Formula	Space group	Case	Theory	Result
Ag3 In5 Sn1	Cm, monoclinic	neutral silver vacancy defect (next to 2 Ag, 6 In and 2 Sn), 27-atom simulation cell	SCAN+rVV10	electronic DOS in a window of about ±0.4 eV centered on the Fermi energy 0.388 states/eV per atom
Ag2 Sb1 Sn1	P2_1/m, monoclinic	neutral silver vacancy defect (site 2 of 2), 32-atom simulation cell	r²SCAN	electronic DOS in a window of about ±0.4 eV centered on the Fermi energy 0.358 states/eV per atom
shandite-type Co3Sn2S2	-	neutral tin vacancy defect (6-fold site), 28-atom simulation cell	r²SCAN	electronic DOS in a window of about ±0.4 eV centered on the Fermi energy 0.430 states/eV per atom; spin polarisation in the vicinity of the Fermi level 4.66 %; net spin magnetization integrated over the cell 0.198 μ_B; maximum atom-resolved spin moment 0.131 μ_B
Hf1 Ru4 Zr5	P4/mmm, tetragonal	substitutional platinum impurity at the ruthenium site (site 1 of 2), doped with 25% platinum	HSE12	electronic DOS in a window of about ±0.4 eV centered on the Fermi energy 0.437 states/eV per atom
Ag20 Cu1 Pd15	Cm, monoclinic	-	optB88-vdW	electronic DOS in a window of about ±0.4 eV centered on the Fermi energy 0.399 states/eV per atom
Ca4MgSn3	C2/c	-	HSE03	electronic DOS in a window of about ±0.4 eV centered on the Fermi energy 0.582 states/eV per atom
Mo1 Te8 Ti1 W2	P1, triclinic	substitutional aluminum impurity at the molybdenum site, sublattice concentration 1/4	rev-vdW-DF2	electronic DOS in a window of about ±0.4 eV centered on the Fermi energy 0.441 states/eV per atom
Cu2 Mg1 Si2 Sr1	C2/m, monoclinic	-	GAM	electronic DOS in a window of about ±0.4 eV centered on the Fermi energy 0.398 states/eV per atom
Al1 C2 In1 V4	P-6m2, hexagonal	neutral antisite aluminum on the vanadium sublattice (site 2 of 2), 32-atom simulation cell	TASK	electronic DOS in a window of about ±0.4 eV centered on the Fermi energy 0.543 states/eV per atom
Au1 Ir1 Mg4 Rh2	C2/m, monoclinic	-	HSE	electronic DOS in a window of about ±0.4 eV centered on the Fermi energy 0.257 states/eV per atom
As2 W1	C2/m, monoclinic	substitutional nitrogen impurity at the arsenic site (6-fold site), sublattice concentration 1/24	r2SCAN+D3(BJ)-ATM	electronic DOS in a window of about ±0.4 eV centered on the Fermi energy 0.377 states/eV per atom
Al5 La1 Ni2	Immm, orthorhombic	-	r2SCAN+rVV10	electronic DOS in a window of about ±0.4 eV centered on the Fermi energy 0.323 states/eV per atom